Simulation summary

| crystal | system | theory | remark | result |
|---|---|---|---|---|
| gas-phase formation of RhHF₅ and BH₂F from RhF₆ and BH₃ via ligand exchange | - | ωB97X-D3(BJ) | - | first reactant's reacting Rh–F bond length 1.81 angstrom; Mayer's bond order for the reacting rhodium-fluorine bond in the first-listed reactant 0.90; q(Rh) (Hirshfeld, reactant 1) 1.05 e; B–H bond length (reacting bond, second reactant) 1.20 angstrom; Mayer bond order of the reacting B-H bond in the second reactant 0.98; Hirshfeld charge at the B center of the second reactant 0.18 e |
| gaseous RhF3⁻ | doublet, anion of: rhodium trifluoride | ωB97X-D3(BJ) | a ground state's spin is unsure | distance between the central Rh atom and a coordinating F atom 1.933 angstrom; smallest ∠(F–Rh–F) 95 degrees; θ_max(F–Rh–F) 171 degrees |
| gaseous RhF6 | - | PBE0-D3(BJ) | - | Rh–F distance, centre to ligand 1.811 angstrom; central-atom Rh partial charge, IAO scheme 2.26 e; Bader charge on the central Rh 2.55 e |